crystal; space group; case; method; remark; substitution energy [eV]
PbPt2O4; P-1, triclinic; Ag_Pt center (site 3 of 4), on 1 of 8 sublattice sites; DFT (PBE); doubtful: it includes the strain energy of another functional's geometry; 1.1
K2CdSe2O6; R-3m; Al substituting for Se, 1 in 8; DFT (PBEsol); doubtful: two programs disagree under PBEsol; -1.2
lithium thioantimonate(III); R-3, rhombohedral; Zn_Sb center, on 1 of 4 sublattice sites; DFT (PBEsol); -; 0.2
AlGa2As3; P3m1, trigonal; Se_As center (next to 3 Al and 1 Ga), on 1 of 12 sublattice sites; DFT (PBEsol); doubtful; 0.2
diamond-cubic Ge; Fd-3m; Si substituting for Ge, 1 in 54; DFT (PBE); doubtful; 0.1
Al4PAs2Sb; P-42m, tetragonal; Se_P center, on 1 of 4 sublattice sites; PET-OMAD-S (machine-learned potential); -; -0.3
M'-yttrium orthotantalate; P2/c, monoclinic; Zr_Y center, on 1 of 4 sublattice sites; DFT (PBE); -; 2.5
SnHfO4; P-421m, tetragonal; Ge_Hf center, on 1 of 4 sublattice sites; PET-OMat-S (machine-learned potential); -; 6.0
zinc-blende SiGe; F-43m, cubic; B_Si center, on 1 of 16 sublattice sites; DFT-LDA; doubtful; 0.8
In2NAs; R3m; O substituting for N, under -2% of biaxial strain in the (0001) plane (on the ordered crystal's own axes), 1 in 7; r2SCAN meta-GGA; -; -2.3
β-trisilicon tetranitride; -; Ge_Si center, on 1 of 12 sublattice sites; vdW-DF-C09; doubtful: it includes the strain energy of another functional's geometry; 2.8
In6P5Sb; P1; Sn substituting for P (site 4 of 5), 1 in 15; PET-OMAD-S (machine-learned potential); -; 1.3
SiGe2N4; I-42d, tetragonal; Sb_Ge center, on 1 of 8 sublattice sites; DFT (PBEsol); doubtful; 3.3
Ti2HfN3; I4/mmm, tetragonal; substitutional vanadium on the Hf site, on 1 of 5 sublattice sites; MACE-MPA-0 (machine-learned potential); -; 1.5
Al2CuRu; P4/mmm, tetragonal; Cd_Al center, on 1 of 16 sublattice sites; DFT-LDA; doubtful: it includes the strain energy of another functional's geometry; 1.6
BiLiCl6; R-3, rhombohedral; Ni_Li center, on 1 of 4 sublattice sites; DFT (PBEsol); -; 1.7
Al2AgPd4Li; R-3m, rhombohedral; Ni_Ag center, on 1 of 4 sublattice sites; DFT (PBE); doubtful: it includes the strain energy of another functional's geometry; -0.2
NiAs-type magnesium telluride; -; Bi_Te center, on 1 of 24 sublattice sites; DFT-LDA; doubtful: it includes the strain energy of another functional's geometry; 2.3
Al2InN3; Cm, monoclinic; S_N center (site 2 of 6), on 1 of 18 sublattice sites; DFT (PBEsol); -; 2.8
Nb2SrBaO6; I4/mmm, tetragonal; N_O center, on 1 of 18 sublattice sites; DFT (PBE); -; 2.4
Zn3MgO4; P3m1, trigonal; Al_Zn center (site 2 of 3), -2% (0001) epitaxial strain, dopant fraction 1/12; DFT (PBEsol); doubtful; -2.7
AlGa2N3; P3m1, trigonal; C_N center (next to 3 Al and 1 Ga), on 1 of 12 sublattice sites; PBE+D3; -; 4.2
MoTaSSe3; P3m1, trigonal; As_Se center (site 2 of 3), on 1 of 12 sublattice sites; optB88-vdW; doubtful: it includes the strain energy of another functional's geometry; 1.4
Ru4GeSi3; R3, rhombohedral; As_Ge center, on 1 of 4 sublattice sites; r2SCAN meta-GGA; -; 0.5
TiSnS3Se; P3m1; Sb substituting for Sn, 1 in 4; DFT-LDA; doubtful: it includes the strain energy of another functional's geometry; 0.8
MoWS3Te; P3m1, trigonal; Se_S center (site 5 of 6), on 1 of 18 sublattice sites; DFT-LDA; doubtful: it includes the strain energy of another functional's geometry; 0.4
AlGaSc2O6; R3, rhombohedral; Zn_Ga center, on 1 of 4 sublattice sites; PET-OMat-S+D3(BJ) (machine-learned potential); -; 2.3
sphalerite-type cadmium(II) selenide; -; Ag_Cd center, on 1 of 16 sublattice sites; RPBE; doubtful: it includes the strain energy of another functional's geometry; 1.7
GeSi2N4; I-42d, tetragonal; B_Ge center, on 1 of 4 sublattice sites; r2SCAN meta-GGA; doubtful: it includes the strain energy of another functional's geometry; 0.6
NbO; Pm-3m; Se substituting for O, 1 in 12; SevenNet-0 (machine-learned potential); -; 4.9
GaAlSb2; Cm; Hg substituting for Al, under -1.5% of biaxial strain in the (11-20) plane, 1 in 8; PW91; doubtful: it includes the strain energy of another functional's geometry; 1.0
GeSi4; Cm, monoclinic; P_Si center (site 6 of 8), on 1 of 24 sublattice sites; MS2; doubtful: it includes the strain energy of another functional's geometry; 0.4